formula  space group  case  functional  remark  workfunction [eV]
NbNiSn  F-43m  (110) surface plane, 12.6 Å thick layer  DFT-r2SCAN  -  4.59
Mg<sub>3</sub>Zr<sub>4</sub>  P6<sub>3</sub>/m  (0001) surface plane, 5.0 Å thick layer  DFT-PBEsol  -  3.85
Pt2AgZn2  P4/mbm  (100) surface, 7.3 Å film  r2SCAN+SOC  doubtful: the k-mesh, or the interpolation on it, may be too coarse  4.75
H2CoO2  P-3m1  sheet, 1 layer  rMGGAC  doubtful: the run may have ended in a false, metastable or unconverged electronic or spin state  1.61
IrGe  Pnma  (100) surface plane, 11.1 Å thick layer  DFT (LDA)  -  5.04
Sc2FeAg  P4/mmm  (110) surface, 6.6 Å film  HISS+SOC  doubtful  3.72
Ge2Te3  R-3m  (11-20) surface, 8.1 Å film  mBEEF  -  5.07
IrCu3Al6  P3m1  (11-20) surface, 4.1 Å film  DFT (LDA)  -  4.59